Calculated properties

| Compound | Symmetry | Theory | Remark | Formation energy [eV/atom] |
|---|---|---|---|---|
| Hg2Cd2S3Se | Amm2 | GGA-PBEsol | - | -0.40 |
| TiW2NbC4 | Cmm2 | r²SCAN | - | -0.19 |
| In7NP3As3 | R3m | optB86b-vdW | doubtful: it includes the strain energy of another functional's geometry | -0.07 |
| Ge5C3 | I-42m | GGA-PBEsol | - | 0.51 |
| NbW4Ta | Cmm2 | r²SCAN | - | -0.03 |
| B4PAsSb2 | R3m | GGA-PBEsol | - | 0.18 |
| CaBeZn2O4 | I-42m | HSE06 | - | -2.14 |
| Nb5TaC3 | R3 | MS0 | doubtful: it includes the strain energy of another functional's geometry | -0.50 |
| TaNi | P4/nmm | RPA@r²SCAN | - | -0.23 |
| PtNiGeSi | Pmc21 | r²SCAN+rVV10 | - | -0.45 |
| Hg2SnGeAs3P | P1 | PET-MAD-S 1.6 (machine-learned potential) | - | -0.02 |
| InPd6Sb | P-6m2 | r²SCAN | - | -0.44 |
| In5P2As3 | Imm2 | AM05 | doubtful: it includes the strain energy of another functional's geometry | -0.21 |
| defect stannite Ga2ZnSe4 | - | SCAN+rVV10 | doubtful: it includes the strain energy of another functional's geometry | -0.68 |
| ZnCdMg2S4 | R3m | PBEsol+D3(BJ) | - | -1.11 |
| Hf2CrIn | P4/mmm | rev-vdW-DF2 | - | -0.08 |